DFT results

* B3 aluminum antimonide (110), 4.4 Å film: PBEsol ionisation energy 5.16 eV; vs experiment: ionisation energy 5.22 eV (single crystal, (110) face, 2e+17 carriers per cm³, 300 K, p-type, photoemission threshold)
* lithium tetrafluoroaluminate (LiAlF4), film with its surfaces parallel to the (110) planes, about 9 Å thick, with H for the outermost F: r²SCAN ionisation energy 7.96 eV
* WMoS3Te, sheet: r²SCAN (remark: doubtful) ionisation energy 6.05 eV
* Sn3GeS8 (P2/m), sheet, 2 layers: rev-vdW-DF2 ionisation energy 6.76 eV